First-principles data

formula  space group  theory  remark  effective mass of electrons [m₀]
MgZnSe2  R-3m  DFT (LDA)  doubtful: the gap is so narrow that the bands may be inverted  0.21
AgZnVS2O2  C2  DFT-r2SCAN  -  1.30
CsCuCdSe2  Cmme  TPSS  -  0.28
LiICl2  P63/mmc  DFT-PBEsol  -  0.51
PbZnSSe  P63mc  DFT (LDA)  -  0.28
Ti2Pt2InSb  I-42d  vdW-DF3-opt2  doubtful  0.70
MnSiO3  R-3  PBEsol+SOC  doubtful  8.57
Ga2Al2Te3Se3  Cm  optB86b-vdW  doubtful  0.34
Ba2AuInO4  P4/mmm  rMGGAC  -  0.77
CsRbLi2Se2  P4mm  r²SCAN+D3(BJ)-ATM  -  0.29
Na3LiCl4  Imm2  DFT-PBEsol  -  0.47
BaLaAuTe3  P21/m  DFT-PBEsol  -  0.41
Ca2MgN6C6O6  R-3  DFT-r2SCAN  doubtful  2.15
LaAuOSe  P4/nmm  DFT-PBEsol  -  0.15
Na2LiInBr6  R3  DFT-PBEsol  -  0.60
Cd4HgSTe4  R3m  HISS  -  0.10
B3N2P  I-4m2  GFN1-xTB (tight binding)  -  1.35
Ag2GaInO4  P-3m1  TASK  -  0.35
Mg2Sc2S2Se3  P-3m1  MGGAC  -  4.20
RbGaO2  I-42d  SCAN  -  0.36
CaAg2S2  I41/amd  MS-PBEl  -  0.23
YTeI  P4/nmm  MS2  -  0.43
Hf4N4At3Br  Fmm2  optB88-vdW  -  0.43
Ag3SbS2Te2  C2  DFT-r2SCAN  doubtful: the gap is so narrow that the bands may be inverted  0.09